Simulation summary

DFT (r2SCAN) run on glassy iron-cobalt-tantalum-boron (38 at.% Fe, 20 at.% Co, 13 at.% Ta and 29 at.% B) (remark: a learned potential made the glass; the density missed its lab check) finished: mean coordination by solid-angle shells = 11.860, mean bond length by solid-angle shells = 2.459 Å